With r²SCAN, we obtain for a Ga atom (neighbours O at 1.82, 1.85, 1.86 and 1.93 Å; nearest metal Zn at 2.88 Å; 4.16 Å from the defect) at an O vacancy (charge +1; the missing O was bonded to 2 In and 1 Ga; nearest metals Ga at 1.9 Å, In at 2.1 Å, In at 3.0 Å, Ga at 3.7 Å and Ga at 3.7 Å) in amorphous InGaZnO4 (remark: a learned potential made the glass; it may ionize in a larger cell; this form is never the stable one in HSE06) a N_s↑ − N_s↓ in the atom's PAW sphere of 0.008 electrons, a p-electron spin moment of the atom within its PAW sphere of 0.006 electrons and an on-site d spin population (PAW sphere) of 0.001 electrons.